Calculations on the 15 O atoms (those within 4 Å of the defect) at an O vacancy (charge 0; the missing O was bonded to 1 In and 2 Ga; nearest metals Ga at 1.3 Å, In at 1.9 Å, Ga at 2.0 Å, Zn at 3.3 Å and Ga at 3.4 Å) in amorphous oxide with a metal composition of In:Ga:Zn = 1:4:1 with r2SCAN meta-GGA (remark: not checked against measurements; a learned potential made the glass) yield a site-averaged initial-state O 1s CLBE shift relative to the same sites without the defect of 0.05 eV.